LDA gives tetragonal CdSiP₂ (space group I4̄2d) (+1.5% biaxial strain in the (001) plane) an electron effective mass of 0.35 mₑ.

r2SCAN+D3(BJ) predicts that monoclinic AlIn₃P₃As (space group Cm) (-1.2% biaxial strain in the (010) plane) has an electron effective mass of 0.11 mₑ.